- AuCs3O (space group #194), neutral vacancy on the cesium sublattice, 30-atom cell, μi = μi(pure element): SevenNet-0 (machine-learned potential) defect formation energy 1.2 eV
- GeInTe2 (space group #166): DFT (LDA) density of states within about 0.2 eV of the Fermi level 0.426 states/eV per atom, mean Fermi velocity 7.396 10⁵ m/s
- Mo3Ta(101) (space group #129), slab thickness = 9.2 Å: DFT (r2SCAN) mean distance to the nearest neighbour 2.638 Å, distance between the film's outermost nuclei 8.527 Å, shortest distance between two atoms 2.500 Å
- V3GaN (space group Cmcm), neutral N vacancy, 30-atom cell: DFT (r2SCAN) mean outward shift of the defect site's first shell of neighbours -0.044 Å, largest shift of a host atom 0.270 Å
- Fe2Ni4Pt (space group #8): PET-OMat-S (machine-learned potential) bulk modulus 147 GPa
- TiAg4 (space group I4/m): DFT (PBEsol) energy of formation 0.0 eV per atom
- Co4NiRu(110) (space group #38), slab thickness = 6.4 Å: WC (remark: doubtful: it includes the strain energy of another functional's geometry) surface energy 3.4 J/m²
- CmO2 (space group #225): LDA+U volume 13 Å³ per atom
- BiCaCu(10-10) (space group #186), slab thickness = 11.9 Å: hybrid DFT (HSE06) (remark: doubtful) theoretical smallest direct gap 0.295 eV
- 2H-SnS2 (space group P-3m1), Ir substituting for Sn, 1 in 9: DFT (PBEsol) theoretical widest gap near the Fermi level 1.301 eV, theoretical gap between filled and empty levels 0.000 eV [expt.: SnS2 (P-3m1): band gap 2.2 eV (n-type)]
- Mn2Ni3Si (space group #194), zinc dopant on a silicon site, substitution level 1/6: DFT (r2SCAN) lattice constant a 4.783 Å, lattice constant c 7.321 Å, mean distance from the doped site to its 6 nearest neighbours 2.379 Å, change in volume per atom 0.718 %
- Ga2La3Rh18Si10 (space group #5), widely separated impurity pair: HISS density of states within about 0.4 eV of the Fermi level 0.268 states/eV per atom
- wurtzite-stannite Cu2ZnGeS4 (space group Pmn21): M05-2X theoretical band gap 4.7 eV [expt.: band gap 2.0 eV (orthorhombic)]
- Cd3Hg3MgS7 (space group #1), copper dopant on a cadmium site (site 1 of 3), substitution level 1/6: hybrid DFT (HSE06) (remark: doubtful: a missing or small moment may come from starting with too little spin, or none) theoretical widest gap near the Fermi level 1.233 eV, net spin moment of the cell 0.000 μB, largest spin moment on one atom 0.000 μB
- rock-salt LaS (space group Fm-3m), neutral La vacancy, 32-atom cell: DFT (r2SCAN) density of states within about 0.4 eV of the Fermi level 0.514 states/eV per atom
- NbNi2Sn, (110) film, about 11 Å thick, with Pb for the outermost Sn: DFT (PBEsol) density of states within about 0.2 eV of the Fermi level 0.545 states/eV per atom
- L12 MnPt3(311) (space group #221), slab thickness = 4.7 Å: DFT (PBEsol) density of states within about 0.2 eV of the Fermi level 1.146 states/eV per atom, spin polarisation near the Fermi level 25.84 %
- A15 AuV3 (space group #223), cobalt dopant on a gold site, substitution level 1/8: DFT (r2SCAN) density of states within about 0.4 eV of the Fermi level 1.308 states/eV per atom
- ordered Cu2Zn0.5Hg0.5GeSSe3 (space group #8): DFT (r2SCAN) density 5.770 g/cm³, mean distance to the nearest neighbour 2.344 Å, lattice constant a 11.01 Å, lattice constant b 7.944 Å, lattice constant c 7.917 Å, β of the conventional cell 90.36 °
- Ag2HgSe2 (space group #12), neutral native mercury interstitial, supercell of 35 atoms: DFT (r2SCAN) largest shift of a host atom 0.797 Å
- AsCdPSi (space group #9): PET-OMat-S (machine-learned potential) bulk modulus 66 GPa
- AsIn3P2(10-10) (space group #186), slab thickness = 3.6 Å: HSEsol theoretical smallest direct gap 2.277 eV
- kesterite Cu2S4SnZn, palladium dopant on a zinc site, substitution level 1/4: r2SCAN+rVV10 (remark: doubtful: the moment doesn't fit the electron count, so bands are partly filled on this k-mesh) net spin moment of the cell 0.593 μB, largest spin moment on one atom 0.185 μB
- Co3NbTi2(001) (space group #74), slab thickness = 5.9 Å: hybrid DFT (HSE06) density of states within about 0.2 eV of the Fermi level 0.628 states/eV per atom
- NaBaIrH6 (space group F-43m), Ti substituting for Ir, 1 in 4: PBEsol+SOC theoretical widest gap near the Fermi level 1.351 eV, theoretical gap between filled and empty levels 0.000 eV
- B2GdRu2(010) (space group #70), slab thickness = 8.9 Å: hybrid DFT (HSE06) theoretical band gap 0.0 eV
- Ca5Se4Te (space group I4/m), (001) surface, 9.0 Å film: DFT (PBEsol) ionization potential 4.7 eV
- Al5MgSc4(101) (space group #123), slab thickness = 12.5 Å: HSEsol work function 3.7 eV
- HfSbTe4 (space group #12), nanosheet, number of layers: 1: optB86b-vdW (remark: doubtful: it includes the strain energy of another functional's geometry) energy of formation -0.3 eV per atom
- Au2Se4SnSr(010) (space group #23), slab thickness = 11.8 Å: SOGGA (remark: doubtful: it includes the strain energy of another functional's geometry) surface energy 0.4 J/m²
- ordered Ba0.5Sr0.25Ca0.25Se0.75S0.25 (space group #1): DFT (PBEsol) volume 30 Å³ per atom
- GeSc5Se5 (space group #2), neutral native scandium interstitial, 33-atom cell, μi = μi(pure element): r2SCAN+rVV10 (remark: doubtful: it includes the strain energy of another functional's geometry) defect formation energy -1.6 eV